Task: estimate the LAK on r²SCAN geometries result for an O atom (bonded to 3 Ga; 3.99 Å from the defect) at an O vacancy holding one H (charge -1; as H on metal; the missing O was bonded to 1 In, 2 Ga and 1 Zn; nearest metals Ga at 1.9 Å, Ga at 2.2 Å, In at 2.3 Å, Ga at 2.9 Å and Zn at 3.0 Å) in a-InGaZnO$_4$ (low density, 4.75 g/cc) (remark: such values missed their lab check; a learned potential made the glass; metals trap two of the electrons, and in HSE06 such forms are almost never as stable as charge +1).
Answer: ¹⁷O quadrupolar coupling constant C_Q 4.75 MHz

Task: estimate the PBEsol (partly with r²SCAN force constants) + T-matrix and Boltzmann transport result for Zn substituting for Si in 3C-silicon carbide (charge state -2, free-carrier scattering neglected, defect concentration 1 × 10²⁰ cm⁻³, T = 300 K, RTA) (remark: the same calculation in r2SCAN missed its lab check on dopants that give free carriers; the defect's scattering is probably a little low; may not be converged in the phonon mesh).
Answer: frequency below which phonons carry 50% of the heat 2.7 THz and mean free path below which phonons carry 50% of the heat 1000 nm

Task: estimate the rev-vdW-DF2//r²SCAN+rVV10 result for Mo(CO)6 adsorbed on a full inhibitor layer of trimethoxy(phenyl)silane (bound by SiPh(OMe)3 + H* → SiC8H11O2* + CH4O; 2.1 per nm²) on amorphous SiO2 with 4.1 OH per nm² (1.45 nm² cell) (remark: not checked against measurements; one patch of a glass that a learned potential made; the slab has a lower form).
Answer: non-dissociative adsorption energy (negative if bound) -0.53 eV

Q: What does r²SCAN with HSE06 band edges give for Ce substituting for Si in beta-silicon nitride (remark: the carriers may be the host's own; a charge may not be stable; a further charge may be stable; not checked against measurements)?
A: The q$_{max}$ (stable charge states) is 1 e.